formula  space group  system  method  remark  defect formation energy [eV]
Cs4NiAs2  R-3m, rhombohedral  V_{Cs}^{0} (4-fold site), relative to the pure elements, supercell of 28 atoms  GAM  doubtful: it includes the strain energy of another functional's geometry  0.79
NaLi2BiBr6  R3, rhombohedral  Bi_{Li}^{0} (site 1 of 2), relative to the pure elements, supercell of 40 atoms  r2SCAN meta-GGA  -  4.10
Ga4N2AsSb  P-4m2  neutral Ga-on-As antisite, 32-atom cell, from the pure elements  rMS-RPBEl  doubtful: it includes the strain energy of another functional's geometry  1.28
Sr2CaPbTe4  P2/m, monoclinic  V_{Pb}^{0}, relative to the pure elements, supercell of 32 atoms  HSE06 hybrid DFT  doubtful: it includes the strain energy of another functional's geometry  3.68
WSTe  -  W_{Te}^{0} in a sheet, relative to the pure elements, supercell of 48 atoms  r2SCAN+rVV10  -  5.08
CdZn5SSe5  Cm, monoclinic  Zn_{i}^{0}, relative to the pure elements, supercell of 36 atoms  r2SCAN+rVV10  doubtful: it includes the strain energy of another functional's geometry  2.43
Ta2CrMn8Al  P3m1, trigonal  V_{Mn}^{0} (next to 3 Al, 6 Mn and 3 Ta), relative to the pure elements, supercell of 36 atoms  r2SCAN+rVV10  doubtful  1.84
Sc2IrInO8  Cmmm, orthorhombic  V_{O}^{0} (next to 1 In and 2 Sc), relative to the pure elements, supercell of 24 atoms  HSE06 hybrid DFT  doubtful: it includes the strain energy of another functional's geometry  0.50
BaSi2-type SrGe2  -  V_{Ge}^{0} (site 2 of 3), 24-atom simulation cell, Ge-rich chemical potentials  r2SCAN+D3(BJ)-ATM  -  1.20
MnFeBr4  R-3m, rhombohedral  V_{Fe}^{0}, relative to the pure elements, supercell of 24 atoms  r2SCAN+rVV10  doubtful: the run may have ended in a false, metastable or unconverged electronic or spin state  0.68
YSb4Te7  P-3m1  neutral H interstitial, 36-atom cell, from the pure elements  HSE06+D3(BJ)  doubtful: it includes the strain energy of another functional's geometry  -0.15
CaIn6Ga  P4/mmm, tetragonal  B_{i}^{0}, relative to the pure elements, supercell of 32 atoms  r2SCAN+SOC  -  1.63
InGaAl2P4  Pmm2, orthorhombic  In_{Al}^{0}, relative to the pure elements, supercell of 64 atoms  r2SCAN+D3(BJ)-ATM  -  0.81
Ti2Ru  P4/mmm, tetragonal  V_{Ti}^{0} (14-fold site), 24-atom simulation cell, Ti-rich chemical potentials  r2SCAN meta-GGA  -  2.84
Ag3GeS4  Pmn2_1, orthorhombic  V_{Ge}^{0}, relative to the pure elements, supercell of 32 atoms  DFT-LDA  doubtful: it includes the strain energy of another functional's geometry  1.99
ZrWMo2S8  P3m1  neutral Mo vacancy (site 1 of 2), 36-atom cell, from the pure elements  PET-OMAD-S (machine-learned potential)  doubtful: it includes the strain energy of another functional's geometry  6.34
HfPt4In  P2_1/m, monoclinic  Ar_{i}^{0}, relative to the pure elements, supercell of 24 atoms  PET-OMAD-S (machine-learned potential)  -  5.24
YNbAsO  P4/nmm, tetragonal  V_{Nb}^{0}, relative to the pure elements, supercell of 32 atoms  HSE06 hybrid DFT  doubtful: it includes the strain energy of another functional's geometry  1.24
Y2Pd6B  P4/mmm, tetragonal  V_{Pd}^{0} (14-fold site), relative to the pure elements, supercell of 36 atoms  DFT (PBEsol)  -  0.95
CsTlZn2Sb2  P-3m1, trigonal  Zn_{Sb}^{0}, relative to the pure elements, supercell of 24 atoms  DFT (PBEsol)  -  1.66
MgTa3B8  P6/mmm, hexagonal  V_{B}^{0} (site 2 of 2), relative to the pure elements, supercell of 48 atoms  r2SCAN meta-GGA  -  0.01
LaAgZn2  Fm-3m, cubic  V_{La}^{0}, relative to the pure elements, supercell of 32 atoms  DFT-LDA  doubtful: it includes the strain energy of another functional's geometry  1.50
KCuHfS3  Cmcm  neutral Cu vacancy, 36-atom cell, from the pure elements  AM05  doubtful: it includes the strain energy of another functional's geometry  1.15
Nb14WFe  P4/mmm  neutral Fe-on-Nb antisite (site 1 of 5), 32-atom cell, from the pure elements  r2SCAN meta-GGA  -  0.82
TiNi9Sb2  P4/mmm, tetragonal  Ti_{Ni}^{0} (site 4 of 4), relative to the pure elements, supercell of 48 atoms  r2SCAN meta-GGA  -  0.28
Sr4PbO5  I4, tetragonal  Cu_{i}^{0}, relative to the pure elements, supercell of 30 atoms  r2SCAN+rVV10  doubtful: it includes the strain energy of another functional's geometry  4.01
MgCd2Te3  P3m1, trigonal  V_{Cd}^{0} (site 4 of 4), relative to the pure elements, supercell of 36 atoms  HSE06 hybrid DFT  doubtful: it includes the strain energy of another functional's geometry  3.69
Nb10Si6C  P-31m, trigonal  Si_{Nb}^{0} (site 1 of 3), relative to the pure elements, supercell of 34 atoms  DFT (PBEsol)  -  1.36
TiNi7  Fm-3m, cubic  V_{Ti}^{0}, 32-atom simulation cell, Ti-rich chemical potentials  DFT (PBEsol)  -  2.90
HPbSeBr  C2/m  neutral H interstitial, 24-atom cell, from the pure elements  PET-OMat-S (machine-learned potential)  doubtful: it includes the strain energy of another functional's geometry  0.98
SrMg2Rh  R3m  neutral Mg-on-Rh antisite, 32-atom cell, from the pure elements  DFT (PBEsol)  -  1.42
PdZn2F6  P-31m  neutral Xe interstitial, 27-atom cell, from the pure elements  DFT (PBEsol)  doubtful: a missing or small moment may come from starting with too little spin, or none  2.51